Calculated properties

infinite-layer SrFeO2; hybrid DFT (HSE06); net magnetic moment μ: 0.0 μB/atom
In2TiBr6 [P4/mnc], gap: HSE06, wavelength: 589, thickness: 500; r2SCAN+rVV10; calculated E_P at the smallest direct gap: 0.10 eV
RbCu2I3 [Cmcm]; an optimally tuned hybrid (PBE-based); tuned fraction of short-range exact exchange: 45.4 %; position variance ⟨r²⟩ − ⟨r⟩² of the tuning Wannier function: 2.40 Å²
Eu2Bi2Te2S3 [P-3m1]; r2SCAN+U, with Eu²⁺ and U = 5 eV; lowest empty 4f level in r2SCAN+U: 9.7 eV; uppermost filled 4f level position calculated with r2SCAN + Hubbard U: -0.5 eV
CoRh [Pm-3m]; DFT (r2SCAN); bulk modulus K: 218 GPa
platinum dibromide [C2/m]; rev-vdW-DF2; density: 7.14 g/cm³ [measured: PtBr2 (phase not stated): density 6.65 g/cm³ (298 K)]
palmierite-type Ba3Nb2O8; DFT (r2SCAN); density: 5.32 g/cm³; energy above the convex hull of competing phases: 24 meV atom⁻¹; cohesive energy per atom: 6.35 eV per atom
Tl3SbS3 [R3m]; r2SCANh; calculated band-gap energy: 2.3 eV [measured: band gap 1.48 eV (direct)]
NaAlC [F-43m]; DFT (r2SCAN); net magnetic moment μ: 0.0 μB/atom
Gd2Bi [P63/mmc]; DFT-PBE; atomic volume: 30 Å³ per atom
Sc2HgAl [Fm-3m]; DFT (r2SCAN); atomic volume: 21 Å³ per atom
Al2SiO2N2 [R3m]; DFT (r2SCAN); formation enthalpy: -2.2 eV per atom